Computed values

crystal; symmetry; functional; electron occupation of the 5d subshell per hafnium atom; band center ε_5d − EF of occupied Hf states [eV]; electron occupation of the 3d subshell per titanium atom; band center ε_3d − EF of occupied Ti states [eV]; electron occupation of the 3d subshell per nickel atom; band center ε_3d − EF of occupied Ni states [eV]
Hf2TiNi2Pd2As4; Pm; DFT (r2SCAN); 3.1; -3.35; 2.9; -2.29; 8.9; -2.40